Within r2SCAN on r2SCAN+rVV10 geometries, an F atom (in F5Mo; bonded to Mo; F-Mo 1.81 Å; one of 3 alike) of reacted MoF6 (split into F5Mo (on Hf and O) and F (on Hf)) on fluorinated (001) surface of monoclinic HfO2 with a bridging F coverage of 7.6 nm⁻² (coverage 0.95 per nm²) (remark: one of several forms of this termination; the surface is metastable, as it has a lower form; other products may be lower) is found to have a Bader charge of F (ground state) of -0.52 e and a range of the initial-state F 1s shifts over the like atoms (highest less lowest) of 0.59 eV.
A F interstitial defect (F_i) in B2Hf in P6/mmm (most stable site, F next to 3 Hf and 8 B) was studied in r²SCAN, where its Bader charge of F equals -0.84 e and its Bader volume of F equals 6.8 Å³.
An F atom (bonded to Mg of the surface; one of 2 alike) of reacted NF3 (split into FN (on Mg and O) and 2 × F (on Mg)) on bare MgO(100) (coverage 0.71 per nm²) was studied in r2SCAN on r2SCAN+rVV10 geometries (remark: other products may be lower), where its Bader charge of F (ground state) equals -0.69 e.
Within r2SCAN on r2SCAN+rVV10 geometries, an F atom (bonded to C; one of 3 alike) of intact adsorbed CF3COOH on hydroxylated monoclinic ZrO2 (-111) facet with 4.5 μ-OH groups per nm² (coverage 0.75 per nm²) (remark: at best metastable, as a reacted form is lower; a bond of the surface opens) is found to have a Bader charge of F (ground state) of -0.66 e, a Bader charge of F (with the core hole, counting its charge) of 0.07 e, an adsorbate's gain of Bader electrons with the core hole (which overstates the charge transfer) of 0.14 and a range of the initial-state F 1s shifts over the like atoms (highest less lowest) of 0.11 eV.